Computed values

Within r²SCAN with dielectric-dependent hybrid r²SCAN band edges, epitaxial BaO on Si(001), with 6 added O atoms (remark: this method failed its lab check) is found to have a hole tunneling barrier of 1.90 eV and a CBM of BaO above the VBM of Si of 2.24 eV.
Within r²SCAN+rVV10, Pnma Pd3B(001) on Fm-3m TiN(100) is found to have an ideal work of separation of 2.11 J/m², a d_min (film–substrate) of 1.45 Å and a contact potential difference of 2.16 eV.
Within r²SCAN with HSE06 band edges, Au3In/AlN(0001) (remark: this method failed its lab check) is found to have an electron barrier height of 2.34 eV and a hole barrier height of 3.27 eV.
TaC/β-Ga2O3(100) was studied in r²SCAN with HSE06 band edges (remark: this method failed its lab check), where its electron barrier height equals 0.04 eV and its hole barrier height equals 4.14 eV.
Within r²SCAN+rVV10 with HSE06 band edges, Nb(110) on Sc2O3(110) is found to have an electron barrier height of 1.53 eV.
a-Si0.8Ta0.2O2.1 on InGaAs2 was studied in r2SCAN (remark: a learned potential made the glass; this method failed its lab check), where its dielectric film density equals 3.264 g/cm3 and its insulator's high-frequency relative permittivity ε∞ equals 2.460.
the interface of PbZrO3 with SrHfxGe1−xO3 (x = 0.5), (001) orientation, at the in-plane lattice constant of PrScO3 was studied in a dielectric-dependent hybrid + spin-orbit coupling (remark: this method failed a lab check: barrier for electrons), where its conduction band offset (SrHf0.5Ge0.5O3 relative to PbZrO3) equals 2.183 eV.
TiRu on InP(001) was studied in r2SCAN, where its interfacial energy σ equals 0.52 J/m².
Within r2SCAN, a largely disordered Al3Pt/a-HfO2 stack (remark: a learned potential made the glass; this method failed its lab check) is found to have a metal gate effective work function of 3.474 eV.
the Ni3S2(10-11) [R32]/Pt2B(0001) [P63/mmc] interface was studied in r²SCAN+rVV10, where its ideal work of separation equals 2.20 J/m², its d_min (film–substrate) equals 2.31 Å and its contact potential difference equals -0.72 eV.
InTl on amorphous HfO2 was studied in r2SCAN (remark: a learned potential made the glass), where its vacuum work function of the electrode cleaved from the insulator equals 3.643 eV and its work of separation W_sep without relaxation equals 0.352 J/m².
Within r²SCAN+rVV10, In(101) on baddeleyite-type HfO2(−111) (remark: this method failed a lab check: a work of adhesion's change between two substrates) is found to have an ideal work of separation of 0.58 J/m², a work of adhesion (capped at twice the metal surface energy) of 0.58 J/m² and a θc of 83 degrees.
Within r²SCAN+rVV10 with HSE06 band edges, a film of AgBr(100) [Fm-3m] on SrS2(112) [I4/mcm] is found to have a valence band offset (AgBr relative to SrS2) of -0.86 eV and a conduction band offset (AgBr relative to SrS2) of -1.29 eV.
NbSn2/InAlAs2(001) was studied in r²SCAN with HSE06 band edges (remark: this method failed its lab check), where its electron barrier height equals 0.63 eV and its hole barrier height equals 0.73 eV.
Within r²SCAN+rVV10, the Os(0001)/PdSe2 monolayer junction (remark: the sheet didn't stay whole) is found to have an ideal work of separation (unrelaxed) of 3.492 J/m², an interlayer spacing at the contact of 2.166 Å, a WF of the contact of 5.418 eV and an E_vac(with sheet) − E_vac(without sheet) of -0.172 eV.
Within r²SCAN+rVV10, the HfO2(001) [P42/nmc] (distorted by relaxation)/Ru(10-11) [P63/mmc] interface (remark: this method missed its lab check) is found to have a film's through-thickness static dielectric constant κ of 16.2.
ScRe2/GaP(001) was studied in r²SCAN with HSE06 band edges (remark: this method failed its lab check), where its electron barrier height equals 1.08 eV and its hole barrier height equals 1.16 eV.
the ScGe(001) [Cmcm]/V3Sb(100) [Pm-3n] interface was studied in r²SCAN+rVV10, where its ideal work of separation equals 3.20 J/m², its d_min (film–substrate) equals 2.40 Å and its contact potential difference equals 0.03 eV.
Pm-3m RbCaF3(110) on R3m BaTiO3(11-20) was studied in r²SCAN+rVV10 with HSE06 band edges, where its valence band offset (RbCaF3 relative to BaTiO3) equals -3.03 eV and its conduction band offset (RbCaF3 relative to BaTiO3) equals 2.02 eV.
Ge substituting for Si at the Si(110)/SiO2 interface (abrupt model) (1.59 × 10¹⁴ atoms per square centimeter) was studied in r2SCAN (remark: energies inside the oxide are probably several eV too high; an idealized interface; this method failed its lab check), where its energy difference ΔE (Si site in the bulk-like region of SiO2 minus main interfacial site) equals 3.84 eV.
Within r²SCAN+rVV10, the Cu2O(110) [Pn-3m]/CaSe(100) [Fm-3m] interface is found to have an ideal work of separation of 1.19 J/m², a d_min (film–substrate) of 2.26 Å and an interface dipole (ID) of 0.45 eV.
Ga2AsP(001) [P-4m2] [zincblende (100)] with a FePt(001) [P4/mmm] overlayer was studied in r²SCAN+rVV10 with HSE06 band edges (remark: this method failed a lab check: a barrier's change between two metals on one substrate), where its electron barrier height equals 1.40 eV and its hole barrier height equals 0.36 eV.
Within r2SCAN, a Nb3Pd/a-HfSiO4 stack (remark: a learned potential made the glass) is found to have a vacuum work function of the electrode cleaved from the insulator of 3.950 eV and a work of separation W_sep without relaxation of 1.519 J/m².
Within r²SCAN+rVV10, Fm-3m PrH2(110) on I4/mmm Ba2PbO4(001) (remark: this method failed a lab check: work of separation) is found to have an ideal work of separation of 1.57 J/m².